| Compound | Symmetry | Method | Remark | r33 (ionic) [pm/V] | r13 (ionic) [pm/V] | r51 (ionic) [pm/V] | r22 (ionic) [pm/V] | r11 (ionic) [pm/V] | r41 (ionic) [pm/V] |
|---|---|---|---|---|---|---|---|---|---|
| rhombohedral Mg2AlVO6 | R3 | DFT-r2SCAN | signs depend on the cell's orientation | 16.3 | 11.1 | 5.30 | 1.03 | 1.25 | -1.09 |